{"formula": "amorphous indium gallium zinc oxide with an atomic ratio of In:Ga:Zn = 4:1:1", "case": "O atom (bonded to 2 In, 1 Ga and 1 Zn; 3.52 Å from the defect) at an O vacancy (charge 0; the missing O was bonded to 2 In, 1 Ga and 1 Zn; nearest metals Zn at 1.7 Å, Ga at 1.7 Å, In at 2.4 Å, In at 2.4 Å and Ga at 3.3 Å)", "xc": "r²SCAN", "remark": "not checked against measurements; a learned potential made the glass; with the core hole its sign may differ", "initial-state O 1s binding energy relative to the average for oxygen in the defect-free film [eV]": 0.55, "initial-state oxygen 1s core-electron binding energy minus that of the same atom without the defect [eV]": 0.01}
{"formula": "amorphous In-Ga oxide (In:Ga = 2:1)", "case": "O atom (neighbours Ga at 1.91 Å (which has 6 O), Ga at 1.98 Å (5 O), In at 2.05 Å (5 O), In at 2.55 Å (6 O); 2.38 Å from the defect) at an O vacancy holding one H (charge -1; as H on metal; the missing O was bonded to 2 In and 1 Ga; nearest metals Ga at 1.9 Å, In at 2.1 Å, In at 2.3 Å, In at 3.2 Å and Ga at 3.3 Å)", "xc": "HSE06 on r²SCAN geometries", "remark": "such values missed their lab check; a learned potential made the glass; metals trap two of the electrons, and in HSE06 such forms are almost never as stable as charge +1", "¹⁷O quadrupole coupling constant (C_Q) [MHz]": 4.41, "η (EFG)": 0.45}
{"formula": "ZrO₂ (polar orthorhombic, Pca2_1) co-doped with Y on 3.12% and Gd on 3.12% of cation sites, with charge-compensating vacancies on 1.56% of the O sublattice", "case": "zero stress, single Zr₃₀YGdO₆₃ SQS, homogeneous polarization switching via Pbcm, O ions crossing the cation planes", "xc": "HSE06 on r²SCAN+rVV10 geometries", "remark": "4f levels left out", "calculated band gap Eg (at the transition state) [eV]": 4.7}
{"formula": "aqueous ligand-exchange step [Ge(OH)₅]⁻ + C₂H₅NO₂ = [Ge(C₂H₃NO₂)(OH)₃]⁻ + 2 H₂O", "case": "ligand, in any protonation state: acetohydroxamate", "xc": "PBE0-D3(BJ)/SMD//B3LYP-D4 with no outer waters", "remark": "not checked against measurements, and ωB97M-V/SMD's mean absolute error on binding constants is 9.3 log units", "log K at 25 °C": 5.9}
{"formula": "gaseous InH2F", "case": "name: fluorodihydridoindium", "xc": "binary-encounter-Bethe (BEB) theory on G0W0 levels//ωB97X-D3(BJ)", "remark": "not checked against measurements", "ionization rate constant Kiz for Maxwellian electrons at Te = 2 eV [m³/s]": 7.5e-17, "ionization rate constant Kiz for Maxwellian electrons at Te = 3 eV [m³/s]": 7.8e-16, "ionization rate constant Kiz for Maxwellian electrons at Te = 5 eV [m³/s]": 6e-15, "ionization rate constant Kiz for Maxwellian electrons at Te = 10 eV [m³/s]": 3.5e-14}
{"formula": "amorphous In-Zn-O with In:Zn = 1:2", "case": "O atom (bonded to 2 In and 2 Zn; 2.88 Å from the defect) at an O vacancy (charge 0; the missing O was bonded to 2 In and 2 Zn; nearest metals In at 1.7 Å, Zn at 2.1 Å, Zn at 2.4 Å, In at 2.6 Å and Zn at 3.2 Å)", "xc": "r²SCAN", "remark": "such values missed their lab check; a learned potential made the glass; it may ionize in a larger cell", "¹⁷O quadrupole coupling constant (C_Q) [MHz]": 0.66, "η (EFG)": 0.77}
{"formula": "α-phase Al₂O₃(0001), bare", "case": "one impact of a neutral 25 eV Ar atom, incident along the normal, aimed at a point 0.1 Å from the highest Al atom, on a line that passes 0.10 Å from Al at the top and 1.61 Å from O 0.1 Å below the top, slab at 0 K, depths below the host's highest atom, negative above it", "xc": "r²SCAN molecular dynamics", "remark": "one trajectory, not a mean", "increase in potential energy at t = 87.6 fs [eV]": 9.46, "increase in potential energy at t = 108.6 fs [eV]": 9.66, "increase in potential energy at t = 129.6 fs [eV]": 8.41, "increase in potential energy at t = 150.6 fs [eV]": 6.33, "increase in potential energy at t = 171.6 fs [eV]": 7.34, "increase in potential energy at t = 213.6 fs [eV]": 6.24}
{"formula": "reaction Rh(CH2CHCHCH2)(Cp)* → Rh(Cp)* + CH2CHCHCH2* on Rh(211) precovered with 7.9 NH per nm²", "case": "slab area 1.78 × 10⁻¹⁴ cm² per cell", "xc": "rev-vdW-DF2", "remark": "this method missed its lab check on clean surfaces' barriers; it binds differently on the clean surface", "coverage-induced shift of the transition-state energy from its clean-surface value, both relative to the gas phase [eV]": 3.45}
{"formula": "the gas-phase oxidative addition RhCl3 + CH3CH2I → Rh(C2H5)Cl3I", "xc": "ωB97M-V//ωB97X-D3(BJ)", "Eckart transmission coefficient κ at 100 °C (highest TS, triplet pathway)": 1.1, "Eckart transmission coefficient κ at 200 °C (highest TS, triplet pathway)": 1, "Eckart transmission coefficient κ at 300 °C (highest TS, triplet pathway)": 1, "Eckart transmission coefficient κ at 400 °C (highest TS, triplet pathway)": 1}
{"formula": "Al1 N1", "case": "B_Al–Zr_Al pair, charge +1, C1 symmetry, local vibrational mode: the 3rd highest of 3 found about its light atoms, mostly of atoms other than the defect's B, in a phonon gap", "xc": "r²SCAN", "remark": "the structure may be metastable in r2SCAN; the defect has a further local mode, which wasn't calculated", "proportion of the vibrational mode's kinetic energy carried by an N neighbour 1.67 Å away from the B of the defect (greater share of 2 such neighbours)": 0.16, "fractional contribution to the kinetic energy of the mode from one nitrogen atom located 1.71 Å from the defect boron": 0.09, "fractional contribution to the kinetic energy of the mode from one nitrogen atom located 1.64 Å from the defect boron": 0.08, "fraction of the mode's kinetic energy on an N atom 1.67 Å from the defect's B (smaller fraction of 2 such atoms)": 0.07}
{"formula": "the reaction CH3CH(CH3)OH* → CH3C(CH3)OH* + H* on Ir(111) precovered with 7.8 Cl per nm²", "case": "1.03 nm² cell", "xc": "rev-vdW-DF2", "remark": "the barrier may be too high, as the path starts above the reactants' lowest state; the search may have missed a lower arrangement of the layer; the barrier may be too low, as DFT didn't follow the whole path", "length of the breaking C-H bond in the transition state [Å]": 1.66, "TS imaginary mode frequency with a frozen slab (absolute value) [cm-1]": 286, "Bader charge on the adsorbate in the transition state (net) [e]": 0.43, "ZPE correction to the forward barrier [eV]": -0.17}
{"formula": "Ti_W in freestanding 1L WSe₂ (2H phase, biaxial strain ε = +2%)", "xc": "rev-vdW-DF2", "remark": "a lower bound, as the guest's own compounds aren't counted; not checked against measurements", "E_f(q = 0), W-rich, μ_Ti = μ(hcp Ti) [eV]": -0.86, "E_f(q = 0), Se-rich, μ_Ti = μ(hcp Ti) [eV]": -2.31}
{"formula": "Mo1 Si2", "sg": "I4/mmm", "case": "interstitial O diffusion", "xc": "PBEsol on rescaled r²SCAN geometries", "remark": "not checked against measurements", "Em (3D diffusion, without ZPE) [eV]": 1.04, "3D diffusion barrier with r2SCAN zero-point correction [eV]": 1.01}
{"formula": "adsorbed ZrCl₄ on bare Ni(100)", "case": "adsorbed without dissociation, 1.04/nm²", "xc": "vdW-DF2", "d_min(Zr_ads-Ni_surf) [Å]": 2.36}
{"formula": "WI₅ + I⁻ channel of DEA to gaseous WI₆", "xc": "CCSD(T)//ωB97X-D3(BJ)", "remark": "not checked against measurements; some of this molecule's thresholds have a large triples correction; the neutral has a lower form", "Eth (thermochemical, 0 K) [eV]": -2.40}
{"formula": "crystalline Si₃Ge (P-4m2) with 7.5×10²⁰ cm⁻³ of Tl impurities at 6.25% Ge-site occupancy", "case": "ordered-alloy model without spin-orbit coupling, periodic arrangement of neutral dopant atoms, undoped bulk r2SCAN cell dimensions", "xc": "r²SCAN", "remark": "not checked against measurements", "energy of the conduction valley at 0.33 along Γ→Z above the CBM, undoped host [eV]": 0.189, "doping-induced change in the energy of the electron valley at 0.33 along the Γ→Z line above the conduction band edge [eV]": 0.011}
{"formula": "N1 Ta1", "sg": "P6̄m2", "case": "free-standing 3.03 nm thick (0001) film, 21 atomic planes, top and bottom surfaces terminated by tantalum", "xc": "RPBE on rescaled r²SCAN geometries", "remark": "functionals differ widely on its moments", "maximum magnetic moment per atomic site [Bohr magnetons]": 0.00}
{"formula": "β-Ga2O3", "sg": "C2/m", "case": "Mg on Ga's site next to interstitial Ga, charge +1, spin 1/2, on the Ga site with 6 O at a mean 2.00 Å, about C1 symmetry, nucleus: O with 3 Ga at 1.82 to 1.84 Å, 1.82 Å from the atom with the most spin", "xc": "HSE06", "remark": "this charge is never the stable one", "integrated p spin density inside the atomic PAW sphere [electrons]": 0.037}
{"formula": "transition state for the gas-phase protolysis reaction SiHCl₂OCH₃ + CH₃OH → SiCl₂(OCH₃)₂ + H₂", "case": "S = 0 pathway", "xc": "ωB97X-D3(BJ)", "r_H–H (bond being formed) [Å]": 1.11, "forming H···H Mayer bond order": 0.37}
{"formula": "fluorinated monoclinic HfO₂(1̄11) at a coverage of 18.3 F nm⁻²", "case": "recoil ejection of F from the surface, single trajectory, 11.14 eV given to the F on top of the slab (1 F-Hf bond to the surface), directed 50° off the outward normal along a random unobstructed azimuth, 1.31 nm² lateral cell, 0 K", "xc": "r²SCAN molecular dynamics", "upward displacement of the F atom at 7.96 fs [Å]": 0.50, "upward displacement of the F atom at 18.35 fs [Å]": 1.02, "upward displacement of the F atom at 30.29 fs [Å]": 1.52, "upward displacement of the F atom at 43.11 fs [Å]": 2.01, "upward displacement of the F atom at 57.76 fs [Å]": 2.53}
{"formula": "anatase (TiO₂)", "case": "Vac_Ti defect, total magnetic moment 1 μB for q = -1 and 0 μB for q = -2, metastable configuration at q = -2", "xc": "HISS", "remark": "one charge is never the lowest (negative U); the host also self-traps holes; such values missed their lab check", "0 K emission peak width (FWHM) for capture of a VBM hole by the -2 charge state [eV]": 0.76}
{"formula": "V_O defect in amorphous In-Sn oxide, In/Sn = 9/1", "case": "Fermi energy at EC, chemical potential set by ½O₂", "xc": "DD-PBE0", "remark": "a learned potential made the glass; not checked against measurements", "standard deviation of the site-dependent formation energy for the charge state q = +2 [eV]": 0.64}
{"formula": "reaction Cu(hfac)2* → Cu(CF3C(O)CC(CF3)O)(hfac)* + H* on Al-terminated θ-CuAl2(001) precovered with 2.7 C2H5 per nm²", "case": "1.83 nm² cell, hfac: hexafluoroacetylacetonate", "xc": "r²SCAN+rVV10//rev-vdW-DF2", "remark": "the same calculation in rev-vdW-DF2 missed its lab check on clean surfaces' barriers; the surface itself rearranges; it may split as it lands; a lower path, on which other bonds change too, may exist; further bonds break past the saddle", "forward barrier Ea,fwd, referenced to the adsorbed reactant [eV]": 2.96}
{"formula": "H₂ on Ni-terminated δ-Ni₂Si(100) (b < a < c setting) with 2.9 PF₃ nm⁻² preadsorbed", "case": "slab area 1.05 × 10⁻¹⁴ cm² per cell", "xc": "optB88-vdW//rev-vdW-DF2", "remark": "the same calculation in rev-vdW-DF2 missed its lab check on clean surfaces", "adsorption energy (negative values indicate binding) [eV]": -0.56, "ΔE_ads relative to the clean surface (positive = weaker adsorption) [eV]": -0.04}